Calculated properties

[PBE] PdRu2Zr3 (space group P-3m1): mass per unit volume = 9.00 g cm⁻³, ΔE vs. competing phases = 49 meV/atom, atomisation energy per atom = 6.57 eV per atom, DOS at the Fermi level = 0.67 per eV per atom
[r2SCAN] Cs2LiS4Sb (space group C2): mass per unit volume = 3.27 g cm⁻³, ΔE vs. competing phases = 3 meV/atom, atomisation energy per atom = 3.24 eV per atom
[r2SCAN] WOI3 (space group Immm): mass per unit volume = 6.01 g cm⁻³, ΔE vs. competing phases = 10 meV/atom, atomisation energy per atom = 3.68 eV per atom
[r2SCAN+rVV10] NbCl4 (niobium(IV) chloride) (space group C2/m): mass per unit volume = 3.21 g cm⁻³, ΔE vs. competing phases = -16 meV/atom, atomisation energy per atom = 4.02 eV per atom [observed: density = 3.23 g/cm³]
[r2SCAN+rVV10] Ba4KP3 (space group I4/mcm): mass per unit volume = 4.20 g cm⁻³, ΔE vs. competing phases = 90 meV/atom, atomisation energy per atom = 3.59 eV per atom
[r2SCAN+D4] α-tellurium(IV) oxide: mass per unit volume = 6.00 g cm⁻³, ΔE vs. competing phases = -64 meV/atom [observed: density = 6.02 g/cm³ (298 K)]
[PBEsol] S2Sb2Se (space group P21/m): mass per unit volume = 5.09 g cm⁻³
[r2SCAN+D4] NbTe4I (space group P-1): mass per unit volume = 5.89 g cm⁻³, ΔE vs. competing phases = 6 meV/atom
[r2SCAN+rVV10] AlH6NaOs (space group P312): mass per unit volume = 4.64 g cm⁻³, ΔE vs. competing phases = -4 meV/atom, atomisation energy per atom = 3.30 eV per atom
[r2SCAN] Ba2HfO6Po (space group R-3): mass per unit volume = 7.99 g cm⁻³, ΔE vs. competing phases = 20 meV/atom, atomisation energy per atom = 5.75 eV per atom
[r2SCAN] H3ScTi (space group P4/nmm): mass per unit volume = 3.41 g cm⁻³, ΔE vs. competing phases = 53 meV/atom, atomisation energy per atom = 3.71 eV per atom, DOS at the Fermi level = 0.34 per eV per atom
[PBEsol] BiGaO3 (space group R3c): mass per unit volume = 9.01 g cm⁻³